Calculated properties

SrLa4Pt4 (I4/m, No. 87) by r2SCAN, for its lowest face => γ_s 0.64 J m-2, workfunction ϕ 2.98 eV
Sr3Be2O5 (P2_1/c, No. 14) by G0W0 with spin-orbit coupling => theoretical band gap E_g 6.5 eV
CaPtCuZn4 (Cmmm) by r2SCAN => mean atomic volume 16 Å³ per atom
Ca2GaSbO6 (R-3, No. 148), (01-15) slab by r2SCAN (remark: may be polar) => surface energy γ 1.4 J m-2